Computed values

cubic BAs (space group F-43m) by PBEsol on HSE06 bands+SOC => electron mobility at 300 K (mean over directions) 1347 cm²/(V s), electron mobility at 300 K (in the strained plane, on average) 1347 cm²/(V s), electron mobility at 300 K (normal to the strained plane) 1347 cm²/(V s), hole mobility at 300 K (mean over directions) 2135 cm²/(V s), hole mobility at 300 K (in the strained plane, on average) 2135 cm²/(V s), hole mobility at 300 K (normal to the strained plane) 2135 cm²/(V s)